Calculated properties

compound  space group  case  theory  remark  calculated smallest valence-to-conduction band gap at the same k-point [eV]
Li<sub>2</sub>H<sub>2</sub>AsCl  Pmm2  -  DFT (PBE)  doubtful: the gap is so narrow that the bands may be crossed or inverted  0.447
Ba<sub>3</sub>ZrHf<sub>2</sub>O<sub>9</sub>  P4/mmm  +1.5% [001] uniaxial strain  HSE06@PBE  -  5.411